First-principles data

According to r²SCAN+rVV10, trigonal Th$_{3}$BS in #156 has a net magnetic moment μ of 0.25 μ_B/atom.

At the DFT (r2SCAN) level, rhombohedral V$_{10}$Au$_{2}$Al$_{6}$C$_{5}$ in #166 shows a net magnetic moment μ of 0.00 μ_B/atom.

At the DFT-PBE level, tetragonal CsPt$_{2}$Si$_{2}$ in #139 shows a net magnetic moment μ of 0.00 μ_B/atom.

At the r²SCAN+rVV10 level, tetragonal RbTlF$_{2}$ in #129 shows a net magnetic moment μ of 0.00 μ_B/atom.

According to DFT (r2SCAN), AcRh2B2 in Fddd has a net magnetic moment μ of 0.00 μ_B/atom.

According to DFT (r2SCAN), orthorhombic CuGaCl$_{4}$ in #16 has a net magnetic moment μ of 0.00 μ_B/atom.

According to r²SCAN+rVV10, zinc-blende InP in F-43m has a net magnetic moment μ of 0.00 μ_B/atom.

According to r²SCAN+rVV10, monoclinic InSnF$_{7}$ in #4 has a net magnetic moment μ of 0.00 μ_B/atom.